r2SCAN+rVV10 + harmonic transition-state theory on rescaled r2SCAN geometries and vibrations predicts that interstitial F (F_i) diffusion in trigonal Ta2C (space group P-3m1, #164) (fastest diffusion direction, in the (001) plane, p(HF) = p(H2) = 1 bar, assuming a dilute solution and no compound formation) (remark: not checked against measurements; one saddle of the network is mostly a move of host atoms, with an assumed prefactor) has a log10 P (permeability in atoms/m/s, T = 100 °C) of -30.4, a log10 P (permeability in atoms/m/s, T = 400 °C) of -9.1 and a log10 P (permeability in atoms/m/s, T = 800 °C) of 0.8. DFT-HSE06 predicts that Se-site Cl paired with Se-site N in 2H-WSe2 (2H phase, experimental lattice constants, charge state 0, C_3v symmetry) has a mean N–W distance (defect N to 3 W neighbours) of 1.988 Å and a mean Cl–W distance (defect Cl to 3 W neighbours) of 2.525 Å. r2SCAN+rVV10 on rev-vdW-DF2 geometries gives an ordered monolayer of the thiol C12H23F3S (R-SH → RS* + H*, R = 12,12,12-trifluorododecyl, H* on a surface anion) on bare monoclinic ZrO2(-111) substrate (remark: this kind of calculation missed its lab check; at one density or more, protons moved, so the layer isn't quite the equation's product) a coverage Γ with the lowest energy per adsorbed molecule (2.25 or 4.51) of 2.25 molecules/nm². r2SCAN + Kubo-Greenwood on PBEsol geometries gives Ti randomly substituted for W in hexagonal WC (space group P-6m2, #187) (6% of W sites, equivalent to 2.9 per 100 total lattice sites, no thermal vibrations, isotropic average) (remark: over 15% unsure, as the sampled cells differ; the extrapolation to zero broadening is over 20% unsure) a residual (zero-temperature) resistivity of 34.1 μΩ-cm and a residual resistivity per unit defect concentration of 12 μΩ cm per % of sites. DD-PBE0 on HSE06 geometries gives interstitial H in ZrSiO4 (space group I41/amd) (charge 0, spin 1/2, about C1 symmetry, nucleus: H with 1 O at 0.99 Å and 1 Zr at 2.53 Å, part of the defect, 2.53 Å from the atom with the most spin) (remark: this charge is never the stable one) an isotropic hyperfine constant a of the ¹H nucleus of 6.49 MHz, an electron–nuclear dipolar coupling A_dip of ¹H (A∥ = A_iso + 2A_dip) of 4.77 MHz and a N↑ − N↓ in the atom's Voronoi cell of 0.020 electrons. rev-vdW-DF2 gives a single Sb adatom on bare CoSi2(111), ending in a Si-Co-Si trilayer (remark: not checked against measurements) an E_ads (vs. isolated atom, negative = bound) of -3.863 eV. PBEsol (partly with r2SCAN force constants) + T-matrix and Boltzmann transport predicts that Al at an interstitial site in zinc-blende InP (1 × 10²⁰ cm⁻³ defects in the +2 charge state, 1 unpaired electron each, excluding scattering by free carriers) (remark: the same calculation in r2SCAN missed its lab check on dopants that give free carriers; the defect's scattering is probably a little low; leaves out scattering by the defect's spin or reorientation) has a loss of lattice thermal conductivity (LTC) at 300 K of 56 % and an additional thermal resistivity at 300 K of 25 m K/kW. PBEsol on HSE06 geometries gives a regular Si-Si bond with added F (charge +1; 0.2 Å into the amorphous SiO2 from the interface; nearest its centre are F at 0.1 Å, Si at 1.7 Å and Si at 1.7 Å) in a stack of SiO2 layer on the (001) surface of silicon (remark: atoms' shifts narrowly missed their lab check; one small model of the interface) a change in initial-state O 1s binding energy caused by the defect at one atom 3.9 Å from its centre of 0.38 eV, a change in initial-state Si 2p binding energy caused by the defect at one atom 4.0 Å from its centre of 0.63 eV, a change in initial-state Si 2p binding energy caused by the defect at one atom 4.3 Å from its centre of 0.35 eV, a change in initial-state O 1s binding energy caused by the defect at one atom 4.5 Å from its centre of 0.52 eV, a change in initial-state O 1s binding energy caused by the defect at one atom 4.8 Å from its centre of 0.51 eV and an initial-state ΔBE(Si 2p) due to the defect (avg. of 2 atoms, 4.8 Å from defect center) of 0.33 eV. collision-limit rate theory on ωB97M-V//ωB97X-D3(BJ) predicts that CuI + AlH(CH3)2 → CuH + Al(CH3)2I (gas-phase ligand exchange) (remark: not checked against measurements; no saddle was found, and the real rate may be far lower; the pair may be trapped as a complex) has a log10 of an upper limit on the reaction probability per collision at 100 °C in the high-pressure limit of -1.0, a log10 of an upper limit on the reaction probability per collision at 200 °C in the high-pressure limit of -0.9, a log10 of an upper limit on the reaction probability per collision at 300 °C in the high-pressure limit of -0.9 and a log10 of an upper limit on the reaction probability per collision at 400 °C in the high-pressure limit of -0.8. RPBE at r2SCAN's lattice predicts that As-site C paired with As-site Te in CuAu-I ordered InGaAs2 (In/Ga ordered on alternating (001) planes (real alloy mostly random), charge state 0, Cs symmetry) has a mean bond length d_C–Ga from the defect C to its 2 nearest Ga atoms (64-atom host supercell, 1×1×1 k-mesh) of 2.027 Å. harmonic transition-state theory on r2SCAN+rVV10//rev-vdW-DF2 gives the reaction IrO(EtCp)* → IrO* + (EtCp)* on Ir(100) (remark: the same calculation in rev-vdW-DF2 missed its lab check on barriers; an adsorbate's ring lies on the surface, and has nearly left its metal) a base-10 logarithm of the forward reaction rate constant in s⁻¹ at 200 °C of 9.0, a base-10 logarithm of the forward reaction rate constant in s⁻¹ at 300 °C of 9.9 and a base-10 logarithm of the forward reaction rate constant in s⁻¹ at 400 °C of 10.5. DFT-r2SCAN gives N_O defect near the interface between amorphous HfO2 and the amorphous InGa3Zn2O8 beneath it (2.3 Å into the amorphous InGa3Zn2O8 from interface 1, at a site bonded to 2 Ga + 1 In, Fermi level at the VBM of amorphous InGa3Zn2O8, against N2 molecules and O2 molecules) (remark: one site in one model; includes a wider rearrangement of the stack; not checked against measurements) a ΔHf (q = 0) of 4.29 eV.